Computed values

non-crystalline aluminum silicon oxynitride (Si/(Al+Si) = 0.31, N/(N+O) = 0.32); r2SCAN+rVV10 (remark: a learned potential made the glass); amorphous limit of thermal conductivity (Cahill–Pohl) at 300 K: 1.5 W/m-K; Cahill–Pohl κ_min(T → ∞): 2.0 W/m-K; longitudinal wave velocity: 8.35 km s⁻¹; transverse acoustic velocity: 4.68 km s⁻¹
amorphous Hf63Si27Ta10 oxide; r2SCAN+rVV10 (remark: a learned potential made the glass); harmonic c_V at 500 K: 0.383 kJ/(kg K); harmonic c_V at 600 K: 0.399 kJ/(kg K)
non-crystalline Hf0.4Y0.28Ta0.27La0.05O1.97; r2SCAN+rVV10 (remark: a learned potential made the glass; this method failed its lab check; its conductivities tend to be low); κ_AF(100 K): 0.413 W/m-K; κ_AF(150 K): 0.564 W/m-K; κ_AF(200 K): 0.676 W/m-K; κ_AF(250 K): 0.755 W/m-K; κ_AF(400 K): 0.883 W/m-K; κ_AF(500 K): 0.922 W/m-K
non-crystalline Se0.51Ge0.29Sb0.2; r2SCAN+rVV10 (remark: a learned potential made the glass); harmonic c_V at 100 K: 0.209 kJ/(kg K); harmonic c_V at 150 K: 0.246 kJ/(kg K); harmonic c_V at 200 K: 0.264 kJ/(kg K); harmonic c_V at 250 K: 0.273 kJ/(kg K); harmonic c_V at 300 K: 0.278 kJ/(kg K); harmonic c_V at 400 K: 0.284 kJ/(kg K)
non-crystalline Sb0.53Te0.26Se0.21; r2SCAN with HSE06's shift (remark: a learned potential made the glass; this method failed a lab check: Tauc gap, between like materials); calculated Tauc gap: 0.563 eV
non-crystalline Si0.78Mg0.22O1.78; r2SCAN+rVV10 (remark: a learned potential made the glass; this method failed its lab check; its conductivities tend to be low); κ at 300 K in the Allen-Feldman model: 0.876 W/m-K; thermal diffusivity κ/(ρc) at 300 K: 0.496 mm²/s
non-crystalline O-Hf (33.3 at.% Hf, balance O), cerium-for-hafnium substitution; HSE (remark: this method failed its lab check; a learned potential made the glass; the carrier often lies away from the defect); standard deviation of the (+1/0) charge transition level above the VBM across sites: 0.27 eV
amorphous Zn50Ge30In20 oxide; r2SCAN+rVV10 (remark: a learned potential made the glass); optical relative permittivity ε_opt: 3.75; ε_static: 11.2
non-crystalline B0.61Si0.28Zr0.11O1.7; r2SCAN+rVV10 (remark: a learned potential made the glass; this method failed its lab check; its conductivities tend to be low); κ at 300 K in the Allen-Feldman model: 0.597 W/m-K; thermal diffusivity κ/(ρc) at 300 K: 0.344 mm²/s
non-crystalline Ga0.51Si0.29W0.2O1.94; r2SCAN+rVV10 (remark: a learned potential made the glass); harmonic c_V at 500 K: 0.555 kJ/(kg K); harmonic c_V at 600 K: 0.581 kJ/(kg K)
non-crystalline Hf0.6Si0.21Al0.19O1.91; r2SCAN+rVV10 (remark: a learned potential made the glass); harmonic c_V at 100 K: 0.135 kJ/(kg K); harmonic c_V at 150 K: 0.205 kJ/(kg K); harmonic c_V at 200 K: 0.262 kJ/(kg K); harmonic c_V at 250 K: 0.307 kJ/(kg K); harmonic c_V at 300 K: 0.341 kJ/(kg K); harmonic c_V at 400 K: 0.389 kJ/(kg K)
amorphous In51Ge26Si23 oxide; r2SCAN+rVV10 (remark: a learned potential made the glass); optical relative permittivity ε_opt: 3.41; ε_static: 11.7
non-crystalline Se0.55As0.28Ge0.17; r2SCAN with HSE06's shift (remark: a learned potential made the glass; this method failed a lab check: Tauc gap, between like materials); calculated Tauc gap: 1.489 eV
non-crystalline Si0.79P0.21O2.1; r²SCAN (remark: a learned potential made the glass); static k value: 4.180
non-crystalline Hf0.52Mg0.48O1.52; r2SCAN with HSE06's shift (remark: a learned potential made the glass); calculated Tauc gap: 5.510 eV; refractive index n at λ = 633 nm: 1.939
non-crystalline silicon boron oxynitride (B/(Si+B) = 0.14, N/(N+O) = 0.79); r2SCAN+rVV10 (remark: a learned potential made the glass); harmonic c_V at 500 K: 0.986 kJ/(kg K); harmonic c_V at 600 K: 1.06 kJ/(kg K)